At the r²SCAN level, Mg14ZrAl in P-6m2 shows an electrons per atom (filled shells, Zr 4d) of 4.1, a band centre from the Fermi level (filled shells, Zr 4d) of -1.01 eV, an electrons per atom (filled shells, Al 3p) of 3.6 and a band centre from the Fermi level (filled shells, Al 3p) of -2.54 eV. At the r2SCAN+rVV10 level, C18H28N4O8 in P-1 shows an electrons per atom (filled shells, C 2p) of 2.6, a band centre from the valence band top (filled shells, C 2p) of -4.65 eV, an electrons per atom (filled shells, H 1s) of 0.6, a band centre from the valence band top (filled shells, H 1s) of -5.26 eV, an electrons per atom (filled shells, O 2p) of 4.7 and a band centre from the valence band top (filled shells, O 2p) of -2.91 eV. At the r²SCAN level, LaRhPdAl2 in P4/nmm shows an electrons per atom (filled shells, Rh 4d) of 8.5, a band centre from the Fermi level (filled shells, Rh 4d) of -2.80 eV, an electrons per atom (filled shells, Al 3p) of 2.0 and a band centre from the Fermi level (filled shells, Al 3p) of -2.77 eV. According to r2SCAN+rVV10, AcOAt in P4/nmm has an electrons per atom (filled shells, At 6p) of 5.2 and a band centre from the valence band top (filled shells, At 6p) of -1.21 eV. According to r²SCAN, Li2HgAlF8 in Cmmm has an electrons per atom (filled shells, Hg 5d) of 9.5, a band centre from the valence band top (filled shells, Hg 5d) of -4.81 eV, an electrons per atom (filled shells, Al 3p) of 0.5, a band centre from the valence band top (filled shells, Al 3p) of -3.34 eV, an electrons per atom (filled shells, F 2p) of 5.7 and a band centre from the valence band top (filled shells, F 2p) of -2.20 eV. At the r²SCAN level, Rh2CdGa in P4/mmm shows an electrons per atom (filled shells, Ga 4p) of 2.1 and a band centre from the Fermi level (filled shells, Ga 4p) of -3.96 eV. At the r²SCAN level, Y2Zn6Ge3 in P-62m shows an electrons per atom (filled shells, Ge 4p) of 3.8 and a band centre from the Fermi level (filled shells, Ge 4p) of -3.52 eV. According to r2SCAN+rVV10, YbUTe4 in Imm2 has an electrons per atom (filled shells, Yb 5d) of 1.9, an electrons per atom (filled shells, Yb 4f) of 13.5, a band centre from the Fermi level (filled shells, Yb 4f) of -0.87 eV, an electrons per atom (filled shells, U 6d) of 2.6, an electrons per atom (filled shells, U 5f) of 2.9 and a band centre from the Fermi level (filled shells, U 5f) of -0.75 eV. At the r²SCAN level, Ti6CuSn2 in P-62m shows an electrons per atom (filled shells, Ti 3d) of 2.9, a band centre from the Fermi level (filled shells, Ti 3d) of -1.30 eV, an electrons per atom (filled shells, Cu 3d) of 9.5, a band centre from the Fermi level (filled shells, Cu 3d) of -4.01 eV, an electrons per atom (filled shells, Sn 5s) of 1.4 and a band centre from the Fermi level (filled shells, Sn 5s) of -8.03 eV. According to r²SCAN, SrNi3 in R-3m has an electrons per atom (filled shells, Ni 3d) of 8.9 and a band centre from the Fermi level (filled shells, Ni 3d) of -1.72 eV. According to r²SCAN, CuGaF6 in R-3 has an electrons per atom (filled shells, Cu 3d) of 8.6, a band centre from the valence band top (filled shells, Cu 3d) of -3.05 eV, an electrons per atom (filled shells, Ga 4s) of 0.4, a band centre from the valence band top (filled shells, Ga 4s) of -5.51 eV, an electrons per atom (filled shells, Ga 4p) of 0.5 and a band centre from the valence band top (filled shells, Ga 4p) of -3.21 eV. At the r²SCAN level, Ba7Ta2Nb4O21 in R-3m shows an electrons per atom (filled shells, O 2p) of 5.0 and a band centre from the Fermi level (filled shells, O 2p) of -5.10 eV. At the r2SCAN+rVV10 level, Rb3ThPu2Te6 in C2/m shows an electrons per atom (filled shells, Pu 5f) of 5.5, a band centre from the Fermi level (filled shells, Pu 5f) of -0.87 eV, an electrons per atom (filled shells, Te 5s) of 1.7, a band centre from the Fermi level (filled shells, Te 5s) of -11.42 eV, an electrons per atom (filled shells, Te 5p) of 4.7 and a band centre from the Fermi level (filled shells, Te 5p) of -3.07 eV. At the r²SCAN level, Ag6SeF12 in R-3 shows an electrons per atom (filled shells, Ag 4d) of 9.7, a band centre from the Fermi level (filled shells, Ag 4d) of -1.72 eV, an electrons per atom (filled shells, Se 4p) of 1.7, a band centre from the Fermi level (filled shells, Se 4p) of -7.67 eV, an electrons per atom (filled shells, F 2p) of 5.6 and a band centre from the Fermi level (filled shells, F 2p) of -4.41 eV. According to r²SCAN, RaSrLuBiO6 in Pc has an electrons per atom (filled shells, Lu 5d) of 1.3, a band centre from the valence band top (filled shells, Lu 5d) of -2.31 eV, an electrons per atom (filled shells, Lu 4f) of 14, a band centre from the valence band top (filled shells, Lu 4f) of -1.57 eV, an electrons per atom (filled shells, Bi 6s) of 1.0 and a band centre from the valence band top (filled shells, Bi 6s) of -8.45 eV. At the r²SCAN level, AgIrF6 in R-3 shows an electrons per atom (filled shells, Ag 4d) of 9.8, a band centre from the valence band top (filled shells, Ag 4d) of -1.33 eV, an electrons per atom (filled shells, Ir 5d) of 6.1, a band centre from the valence band top (filled shells, Ir 5d) of -4.52 eV, an electrons per atom (filled shells, F 2p) of 5.5 and a band centre from the valence band top (filled shells, F 2p) of -4.64 eV.